{"compound": "C3 Hf1 Ti5", "space_group": "C2/m", "system": "neutral carbon vacancy (VC) (site 1 of 4), 36-atom supercell", "method": "HSE", "average DOS within approximately ±0.4 eV of the Fermi level [states/eV per atom]": 0.461}
{"compound": "IrSn", "space_group": "P-3m1", "system": "Sb substituting for Sn, 1 in 18", "method": "rMS-RPBEl", "average DOS within approximately ±0.4 eV of the Fermi level [states/eV per atom]": 0.424}
{"compound": "NiAs-type PtSn", "space_group": "P63/mmc", "system": "Cu substituting for Sn, 1 in 16", "method": "GGA-PBEsol", "average DOS within approximately ±0.4 eV of the Fermi level [states/eV per atom]": 0.367}
{"compound": "C2 N2 S3 Sc8 Se1", "space_group": "C2/m", "method": "r²SCAN", "average DOS within approximately ±0.4 eV of the Fermi level [states/eV per atom]": 0.260, "formation energy referenced to the P2/m phases of Sc4CNSe2 and Sc4CNS2 [meV atom⁻¹]": 6.960}
{"compound": "ScRh2CoB", "space_group": "P4/mmm", "system": "Mn substituting for Rh, 1 in 12", "method": "GGA-PBEsol", "average DOS within approximately ±0.4 eV of the Fermi level [states/eV per atom]": 0.576, "spin polarization near the Fermi level [%]": -38.65, "total spin moment per cell [Bohr magnetons]": 7.622, "maximum spin magnetic moment on a single atom [Bohr magnetons]": 2.219}
{"compound": "Hf5 Ru6 Sn1", "space_group": "Immm", "system": "scandium atom occupying a hafnium lattice site (ScHf) (site 2 of 3), 20% Sc-doped", "method": "HSE", "average DOS within approximately ±0.4 eV of the Fermi level [states/eV per atom]": 0.240}
{"compound": "As2 Ca1 Ru2", "space_group": "I4/mmm", "system": "germanium atom occupying an arsenic lattice site (GeAs), 1 in every 10 substituted", "method": "GGA-PBEsol", "average DOS within approximately ±0.4 eV of the Fermi level [states/eV per atom]": 0.374}
{"compound": "Ga3 Pd1 Sc4", "space_group": "Pmm2", "system": "niobium atom occupying a scandium lattice site (NbSc) (next to 7 Ga), 1 in every 16 substituted", "method": "HSE", "average DOS within approximately ±0.4 eV of the Fermi level [states/eV per atom]": 0.546}